{"formula": "ordered Si2Se0.75S0.25", "sg": "Cm", "xc": "BEEF-vdW", "remark": "doubtful: the gap is so narrow that the bands may be inverted", "m_e* [m_e]": 0.33}
{"formula": "Ge2O5Zn", "sg": "C2/c", "xc": "DFT (r2SCAN)", "m_e* [m_e]": 0.28}
{"formula": "ordered Mg0.25Zn0.75Se0.75Te0.25", "sg": "R3m", "xc": "DFT (PBEsol)", "m_e* [m_e]": 0.11}
{"formula": "Ca2Cl5Rb", "sg": "Immm", "xc": "DFT (r2SCAN)", "m_e* [m_e]": 0.94}
{"formula": "CdMg2S6Zn3", "sg": "P31m", "xc": "GLLB-SC", "m_e* [m_e]": 0.23}
{"formula": "BiCl6Li2Rb", "sg": "R-3", "xc": "hybrid DFT (HSE06)", "m_e* [m_e]": 0.98}
{"formula": "BeSeTe2Zn2", "sg": "P3m1", "xc": "DFT (r2SCAN)", "m_e* [m_e]": 0.16}
{"formula": "InLaMgO6Si", "sg": "I-4", "xc": "DFT (PBEsol)", "m_e* [m_e]": 0.43}
{"formula": "AgCl3Sn", "sg": "R-3", "xc": "r²SCAN+rVV10", "m_e* [m_e]": 0.67}
{"formula": "ScTaO4", "sg": "Pmn21", "xc": "DFT (r2SCAN)", "m_e* [m_e]": 0.91}
{"formula": "ordered Mg0.5Zn0.5Ge0.5Si0.5As2", "sg": "I-4", "xc": "PBEsol+D3(BJ)", "remark": "doubtful", "m_e* [m_e]": 0.40}
{"formula": "Sc2BiSbO8", "sg": "Cmmm", "xc": "TM", "m_e* [m_e]": 0.29}
{"formula": "Pb2Sn2Te5Zn", "sg": "Cm", "xc": "DFT (PBEsol)", "remark": "doubtful: a reported test of magnetic order or of stability may not show what is said of it", "m_e* [m_e]": 0.22}
{"formula": "BaBi2B2O7", "sg": "R32", "xc": "vdW-DF3-opt1", "m_e* [m_e]": 0.60}
{"formula": "In2S2Se3", "sg": "Cm", "xc": "MS-PBEl", "m_e* [m_e]": 0.23}
{"formula": "ordered Ba2CdAs1.5P0.5", "sg": "Cm", "xc": "DFT (r2SCAN)", "m_e* [m_e]": 0.60}
{"formula": "Ga2MgTe4", "sg": "I-42m", "xc": "DFT (PBEsol)", "m_e* [m_e]": 0.09}
{"formula": "KTO (KTaO3)", "sg": "Amm2", "xc": "DFT (r2SCAN)", "m_e* [m_e]": 0.42, "observed": "KTaO3 (perovskite, Pm-3m): electron mass = 0.8 m_e (density-of-states, Seebeck coefficient)"}
{"formula": "ordered Ba0.5Sr0.5Ca2P2", "sg": "C2/m", "xc": "LMBJ", "remark": "doubtful", "m_e* [m_e]": 0.82}
{"formula": "H6KRhSr", "sg": "F-43m", "xc": "mBEEF", "m_e* [m_e]": 0.65}
{"formula": "CSi2Sn", "sg": "Fmm2", "xc": "hybrid DFT (HSE06)", "remark": "doubtful", "m_e* [m_e]": 0.19}
{"formula": "ordered Ba1.5Sr0.5CuSi2O7", "sg": "Cm", "xc": "DFT (PBEsol)", "remark": "doubtful", "m_e* [m_e]": 1.45}
{"formula": "H4KMgRb", "sg": "I4mm", "xc": "DFT (PBEsol)", "m_e* [m_e]": 0.44}
{"formula": "AsCuK2PRb3", "sg": "R3m", "xc": "HISS", "m_e* [m_e]": 0.23}
{"formula": "ordered K1.5Rb0.5NaIrBr6", "sg": "Cm", "xc": "DFT (PBEsol)", "remark": "doubtful", "m_e* [m_e]": 0.90}
{"formula": "ordered In0.6Al0.4P0.6Sb0.4", "sg": "Cm", "xc": "HSEsol", "m_e* [m_e]": 0.10}
{"formula": "InAl4AsSb3P", "sg": "Cm", "xc": "DFT (PBEsol)", "m_e* [m_e]": 0.12}
{"formula": "ordered Cd0.4Zn0.6Te0.2S0.2Se0.6", "sg": "Pm", "xc": "DFT (PBEsol)", "m_e* [m_e]": 0.08}
{"formula": "Ge2PtS2Te2", "sg": "C2/m", "xc": "r²SCAN+D3(BJ)", "remark": "doubtful: the gap is so narrow that the bands may be inverted", "m_e* [m_e]": 0.15}
{"formula": "LaYO3", "sg": "C2/m", "xc": "DFT (r2SCAN)", "remark": "doubtful", "m_e* [m_e]": 1.16}
{"formula": "ordered Cs0.5Rb0.5ZnP", "sg": "P-3m1", "xc": "DFT (r2SCAN)", "m_e* [m_e]": 0.40}
{"formula": "AlGeTe3", "sg": "P-31m", "xc": "r²SCAN-L", "remark": "doubtful", "m_e* [m_e]": 0.32}